{"formula": "Tl2MnSb2S6", "sg": "C2/m", "xc": "r2SCAN+rVV10", "Tl 6s electron count per atom (filled states)": 1.8, "occupied Tl 6s band center relative to the Fermi level [eV]": -4.88, "Tl 6p electron count per atom (filled states)": 1.0, "Mn 3d electron count per atom (filled states)": 5.3, "occupied Mn 3d band center relative to the Fermi level [eV]": -3.21, "Sb 5s electron count per atom (filled states)": 1.8}
{"formula": "La3Au8Sn3", "sg": "C2/m", "xc": "DFT (r2SCAN)", "Sn 5s electron count per atom (filled states)": 1.5, "occupied Sn 5s band center relative to the Fermi level [eV]": -7.74, "Sn 5p electron count per atom (filled states)": 3.0, "occupied Sn 5p band center relative to the Fermi level [eV]": -3.23}
{"formula": "SrCa12Zn6", "sg": "Im-3", "xc": "DFT (r2SCAN)", "Zn 3d electron count per atom (filled states)": 10, "occupied Zn 3d band center relative to the Fermi level [eV]": -7.44}
{"formula": "HfZrCu2Ga2", "sg": "P-6m2", "xc": "DFT (r2SCAN)", "Ga 4s electron count per atom (filled states)": 1.2, "occupied Ga 4s band center relative to the Fermi level [eV]": -6.97, "Ga 4p electron count per atom (filled states)": 2.6, "occupied Ga 4p band center relative to the Fermi level [eV]": -2.78}
{"formula": "Li2La2Ge3", "sg": "Cmcm", "xc": "DFT (r2SCAN)", "La 5d electron count per atom (filled states)": 2.2, "occupied La 5d band center relative to the Fermi level [eV]": -2.16, "La 4f electron count per atom (filled states)": 0.2, "occupied La 4f band center relative to the Fermi level [eV]": -1.49, "Ge 4s electron count per atom (filled states)": 1.4, "occupied Ge 4s band center relative to the Fermi level [eV]": -8.26}
{"formula": "La2Mg4NiCu", "sg": "Amm2", "xc": "DFT (r2SCAN)", "La 5d electron count per atom (filled states)": 2.9, "occupied La 5d band center relative to the Fermi level [eV]": -1.69, "La 4f electron count per atom (filled states)": 0.2, "occupied La 4f band center relative to the Fermi level [eV]": -1.19, "Ni 3d electron count per atom (filled states)": 9.0, "occupied Ni 3d band center relative to the Fermi level [eV]": -1.67}
{"formula": "Co4B2S6O25", "sg": "P-1", "xc": "r2SCAN+U", "Co 3d electron count per atom (filled states)": 7.2, "normalized first moment of the occupied Co 3d projected density of states about the VBM [eV]": -2.33, "B 2p electron count per atom (filled states)": 1.2, "normalized first moment of the occupied B 2p projected density of states about the VBM [eV]": -7.67, "S 3p electron count per atom (filled states)": 1.2, "normalized first moment of the occupied S 3p projected density of states about the VBM [eV]": -6.99}
{"formula": "Ti4CoGa3", "sg": "P4/mmm", "xc": "DFT (r2SCAN)", "Ga 4p electron count per atom (filled states)": 2.4, "occupied Ga 4p band center relative to the Fermi level [eV]": -3.18}
{"formula": "Ca2Ir3Ge", "sg": "R-3m", "xc": "DFT (r2SCAN)", "Ir 5d electron count per atom (filled states)": 8.3, "occupied Ir 5d band center relative to the Fermi level [eV]": -2.46, "Ge 4s electron count per atom (filled states)": 1.5, "occupied Ge 4s band center relative to the Fermi level [eV]": -9.53, "Ge 4p electron count per atom (filled states)": 3.1, "occupied Ge 4p band center relative to the Fermi level [eV]": -4.06}
{"formula": "Cs3In2I7", "sg": "I4/mmm", "xc": "r2SCAN+rVV10", "Cs 5p electron count per atom (filled states)": 6.0, "occupied Cs 5p band center relative to the Fermi level [eV]": -9.09, "In 5s electron count per atom (filled states)": 1.4, "occupied In 5s band center relative to the Fermi level [eV]": -4.85, "In 5p electron count per atom (filled states)": 1.5, "I 5p electron count per atom (filled states)": 5.4}
{"formula": "HfV(PO4)3", "sg": "R3c", "xc": "DFT (r2SCAN)", "Hf 5d electron count per atom (filled states)": 1.7, "normalized first moment of the occupied Hf 5d projected density of states about the VBM [eV]": -4.06, "V 3d electron count per atom (filled states)": 2.9, "normalized first moment of the occupied V 3d projected density of states about the VBM [eV]": -4.23, "P 3p electron count per atom (filled states)": 1.0, "normalized first moment of the occupied P 3p projected density of states about the VBM [eV]": -5.17}
{"formula": "BaHgSn2Cl8", "sg": "P-1", "xc": "r2SCAN+rVV10", "Sn 5p electron count per atom (filled states)": 1.4, "Cl 3p electron count per atom (filled states)": 5.6, "normalized first moment of the occupied Cl 3p projected density of states about the VBM [eV]": -2.13}
{"formula": "Fe5GaAl2", "sg": "I4/mmm", "xc": "DFT (r2SCAN)", "Al 3p electron count per atom (filled states)": 2.6, "occupied Al 3p band center relative to the Fermi level [eV]": -4.08}
{"formula": "CeIr2B2C", "sg": "I4/mmm", "xc": "DFT (r2SCAN)", "Ce 5d electron count per atom (filled states)": 2.0, "occupied Ce 5d band center relative to the Fermi level [eV]": -3.39, "Ce 4f electron count per atom (filled states)": 1.0, "occupied Ce 4f band center relative to the Fermi level [eV]": -0.92, "Ir 5d electron count per atom (filled states)": 7.8, "occupied Ir 5d band center relative to the Fermi level [eV]": -3.21}
{"formula": "Ca3Pd4In7", "sg": "C2/m", "xc": "DFT (r2SCAN)", "Pd 4d electron count per atom (filled states)": 9.4, "occupied Pd 4d band center relative to the Fermi level [eV]": -3.12, "In 5s electron count per atom (filled states)": 1.2, "occupied In 5s band center relative to the Fermi level [eV]": -5.66, "In 5p electron count per atom (filled states)": 2.3, "occupied In 5p band center relative to the Fermi level [eV]": -2.81}
{"formula": "VMoRu", "sg": "P4/nmm", "xc": "DFT (r2SCAN)", "V 3d electron count per atom (filled states)": 3.8, "occupied V 3d band center relative to the Fermi level [eV]": -2.48, "Mo 4d electron count per atom (filled states)": 5.2, "occupied Mo 4d band center relative to the Fermi level [eV]": -2.74, "Ru 4d electron count per atom (filled states)": 7.3, "occupied Ru 4d band center relative to the Fermi level [eV]": -3.04}
{"formula": "CsNpF6", "sg": "R-3", "xc": "r2SCAN+U", "Cs 5p electron count per atom (filled states)": 6.0, "normalized first moment of the occupied Cs 5p projected density of states about the VBM [eV]": -5.56, "Np 6d electron count per atom (filled states)": 1.3, "normalized first moment of the occupied Np 6d projected density of states about the VBM [eV]": -4.16, "Np 5f electron count per atom (filled states)": 3.4, "normalized first moment of the occupied Np 5f projected density of states about the VBM [eV]": -1.82}
{"formula": "monoclinic Co3Se4", "xc": "DFT (r2SCAN)", "Co 3d electron count per atom (filled states)": 7.7, "occupied Co 3d band center relative to the Fermi level [eV]": -2.42, "Se 4p electron count per atom (filled states)": 4.5, "occupied Se 4p band center relative to the Fermi level [eV]": -4.26}
{"formula": "CaLaAgGe", "sg": "F-43m", "xc": "DFT (r2SCAN)", "Ge 4s electron count per atom (filled states)": 1.5, "occupied Ge 4s band center relative to the Fermi level [eV]": -8.31, "Ge 4p electron count per atom (filled states)": 3.4, "occupied Ge 4p band center relative to the Fermi level [eV]": -1.97}
{"formula": "Li4Fe3Nb2V3O16", "sg": "P1", "xc": "r2SCAN+U", "O 2p electron count per atom (filled states)": 5.1, "normalized first moment of the occupied O 2p projected density of states about the VBM [eV]": -4.29}
{"formula": "Ca2NiPt4Sn3", "sg": "P-4m2", "xc": "DFT (r2SCAN)", "Ni 3d electron count per atom (filled states)": 8.9, "occupied Ni 3d band center relative to the Fermi level [eV]": -1.13, "Pt 5d electron count per atom (filled states)": 9.1, "occupied Pt 5d band center relative to the Fermi level [eV]": -3.66, "Sn 5s electron count per atom (filled states)": 1.5, "occupied Sn 5s band center relative to the Fermi level [eV]": -8.13}
{"formula": "Sc3Au4In", "sg": "P4/mmm", "xc": "DFT (r2SCAN)", "Sc 3d electron count per atom (filled states)": 1.9, "occupied Sc 3d band center relative to the Fermi level [eV]": -2.55, "Au 5d electron count per atom (filled states)": 9.6, "occupied Au 5d band center relative to the Fermi level [eV]": -5.15, "In 5s electron count per atom (filled states)": 1.4, "occupied In 5s band center relative to the Fermi level [eV]": -5.91}
{"formula": "BaSr3Bi4O12", "sg": "P1", "xc": "DFT (r2SCAN)", "O 2p electron count per atom (filled states)": 5.1, "normalized first moment of the occupied O 2p projected density of states about the VBM [eV]": -2.71}
{"formula": "PuTa4O11", "sg": "P6322", "xc": "r2SCAN+U", "O 2p electron count per atom (filled states)": 4.9, "occupied O 2p band center relative to the Fermi level [eV]": -6.51}
{"formula": "RbPb2NpBr8", "sg": "P2/m", "xc": "r2SCAN+U", "Np 5f electron count per atom (filled states)": 4.2, "normalized first moment of the occupied Np 5f projected density of states about the VBM [eV]": -0.36, "Br 4p electron count per atom (filled states)": 5.4, "normalized first moment of the occupied Br 4p projected density of states about the VBM [eV]": -2.22}
{"formula": "BaInSi", "sg": "P63/mmc", "xc": "DFT (r2SCAN)", "Ba 5p electron count per atom (filled states)": 6.0, "occupied Ba 5p band center relative to the Fermi level [eV]": -13.87, "In 5s electron count per atom (filled states)": 1.2, "occupied In 5s band center relative to the Fermi level [eV]": -6.19, "In 5p electron count per atom (filled states)": 2.5, "occupied In 5p band center relative to the Fermi level [eV]": -2.88}
{"formula": "Ag3TeF7", "sg": "Cmc21", "xc": "DFT (r2SCAN)", "F 2p electron count per atom (filled states)": 5.6, "normalized first moment of the occupied F 2p projected density of states about the VBM [eV]": -4.47}
{"formula": "Y2Ir4Ga3Sn", "sg": "P-4m2", "xc": "DFT (r2SCAN)", "Ga 4p electron count per atom (filled states)": 2.3, "occupied Ga 4p band center relative to the Fermi level [eV]": -3.55, "Sn 5s electron count per atom (filled states)": 1.3, "occupied Sn 5s band center relative to the Fermi level [eV]": -8.42, "Sn 5p electron count per atom (filled states)": 2.5, "occupied Sn 5p band center relative to the Fermi level [eV]": -4.19}
{"formula": "C16H20O3S", "sg": "Cc", "xc": "r2SCAN+rVV10", "C 2p electron count per atom (filled states)": 2.9, "normalized first moment of the occupied C 2p projected density of states about the VBM [eV]": -4.79, "H 1s electron count per atom (filled states)": 0.7, "normalized first moment of the occupied H 1s projected density of states about the VBM [eV]": -5.34, "O 2p electron count per atom (filled states)": 4.7, "normalized first moment of the occupied O 2p projected density of states about the VBM [eV]": -4.10}
{"formula": "La4Rh4Ge3", "sg": "C2/c", "xc": "DFT (r2SCAN)", "Ge 4s electron count per atom (filled states)": 1.3, "occupied Ge 4s band center relative to the Fermi level [eV]": -8.90, "Ge 4p electron count per atom (filled states)": 2.8, "occupied Ge 4p band center relative to the Fermi level [eV]": -2.80}
{"formula": "La6Sn2TeSe3", "sg": "C2/m", "xc": "r2SCAN+rVV10", "Se 4p electron count per atom (filled states)": 4.5, "occupied Se 4p band center relative to the Fermi level [eV]": -4.12}
{"formula": "La2Pd4ZnAs3", "sg": "P-4m2", "xc": "DFT (r2SCAN)", "La 5d electron count per atom (filled states)": 2.1, "occupied La 5d band center relative to the Fermi level [eV]": -2.64, "La 4f electron count per atom (filled states)": 0.2, "occupied La 4f band center relative to the Fermi level [eV]": -1.99, "Pd 4d electron count per atom (filled states)": 9.3, "occupied Pd 4d band center relative to the Fermi level [eV]": -3.49}